Computed values

| compound | space group | functional | result | observed |
|---|---|---|---|---|
| Co3O4 | Fd-3m | DFT (PBEsol) | largest on-site spin moment 2.277 Bohr magnetons | ordered moment 3.25 μB (for Co, 4.2 K, Co2+ site) |
| cubic CuPd3Fe2C | Fd-3m | DFT (PBE) | magnetization M 0.00 μB/atom | - |